Calculated properties

Ru (0001), bare, full inhibitor layer of trimethoxy(propyl)silane (bound by Si(nPr)(OMe)3 → SiC6H15O3* + ½ H2), supercell area 1.57 nm², surface density 1.9 molecules per nm² | rev-vdW-DF2//r2SCAN+rVV10 (remark: r2SCAN+rVV10 missed its lab check on layers' densities and losses) | average reaction energy per molecule: -1.05 eV | ΔE_rxn for re-adsorbing the most weakly bound molecule: -0.77 eV